Computed values

Calculations on GeS₂ (I-42d, No. 122) with HISS yield a calculated largest spacing between adjacent energy levels near the Fermi level of 4.301 eV and a calculated HOMO-LUMO gap of 4.301 eV. In experiments on GeS2 (amorphous), the optical gap is 3.2 eV (298 K, approximate).

With PBEsol, we obtain for a (100)-oriented surface of RhVAs (Pnma, No. 62) (6.0 Å slab) a WF of 4.44 eV.

With HSE06, we obtain for a (100)-oriented surface of NiCoIr₂ (I-4m2, No. 119) (5.4 Å slab) (remark: doubtful) a WF of 4.97 eV.

With PET-MAD-S 1.6 (machine-learned potential), we obtain for a (001)-oriented surface of W₂Ca₂N₅ (C2/m, No. 12) (22.8 Å slab) a surface energy per unit area of 0.61 J m⁻².

Calculations on substitutional copper on the nickel site (Cu_Ni) in γ-Ni₂SiO₄ (substitution level 1/8) with BEEF-vdW (remark: doubtful: it includes the strain energy of another functional's geometry) yield a substitutional energy of 0.90 eV.

With HSE06, we obtain for Zn₃Mg₂SSe₄ (R3m, No. 160) a formation enthalpy of -1.09 eV/atom.

Calculations on the (100) surface of U3O8 (Cmmm) (3.5 Å film) with PBEsol+U yield an E_vac − E_VBM of 5.77 eV.

Calculations on a (110)-oriented surface of MoTa₅ (P4/mmm, No. 123) (9.2 Å slab) with r2SCAN yield a mean nearest-neighbor separation of 2.723 Å, a distance between the top and bottom atomic planes of the slab of 6.775 Å and a smallest interatomic separation of 2.663 Å.